Simulation summary

Co₄ZnGa₃ (P4/mmm, no. 123), neutral Ga antisite on the Co site (GaCo) (next to 4 Ga and 4 Zn), supercell of 32 atoms by LDA => density of states within about 0.4 eV of the Fermi level 0.587 states/eV per atom, largest spin moment on one atom 0.001 μB
(11-20) LaZnSi surface (P6₃/mmc, no. 194), film thickness 4.2 Å by HSE12s (remark: doubtful: it includes the strain energy of another functional's geometry) => surface energy 1.24 J/m²
La3YSb4 (Cmmm) by LAK (remark: doubtful: it includes the strain energy of another functional's geometry) => formation energy -1.34 eV per atom
(100) Bi₂S₂Se surface (Immm, no. 71), film thickness 12.2 Å by rev-vdW-DF2 => ionization energy 5.42 eV